Computed values

RhLaSi2(010) surface (P2_1/m, No. 11), 8.2 Å film by HSE06 (remark: doubtful: it includes the strain energy of another functional's geometry) -> surface energy 1.30 J/m2
BiSbSeTe2, Sn-on-Sb substitution (Sn_Sb) in a sheet, 1 in 7 by PBEsol (remark: doubtful) -> ionization potential 4.89 eV
Fe2Mn5(001) surface (C2/c, No. 15), 12.5 Å film by PBEsol (remark: doubtful) -> mean distance to the nearest neighbour 2.361 Å, distance between the film's outermost nuclei 11.96 Å, shortest distance between two atoms 2.330 Å
ScCo2BSi (I4mm), (100) surface, 3.6 Å film by PBEsol -> density of states within about 0.2 eV of the Fermi level 0.588 states/eV per atom
Cs2BaSn2S4 (C2/m), (010) surface, 4.1 Å film by HISS -> ionization potential 4.48 eV
Sr3PbTe4 (P4/mmm), (110) surface, 16.4 Å film by vdW-DF2 (remark: doubtful: it includes the strain energy of another functional's geometry) -> surface energy 0.33 J/m2
IrRuMo4W2 (Pmmm, No. 47) by PBEsol -> bulk modulus 310 GPa
NiAs-type AlAs (P6_3/mmc, No. 194), Cr-on-Al substitution (Cr_Al), 1 in 18 by r2SCAN -> substitution energy -0.14 eV
GaIrZr4 (P4/mcc, No. 124), neutral Zr antisite on the Ir site (Zr_Ir), 24-atom cell by PBEsol -> density of states within about 0.4 eV of the Fermi level 1.126 states/eV per atom
Zn6Cu6Mg (P6/mmm, No. 191) by r2SCAN -> volume 13.5 Å³/atom
Pb2CoLaSi (Fmm2, No. 42) by r2SCAN -> bulk modulus 76 GPa
tetragonal ReCaBa2O6 by optB88-vdW -> density of states within about 0.2 eV of the Fermi level 0.474 states/eV per atom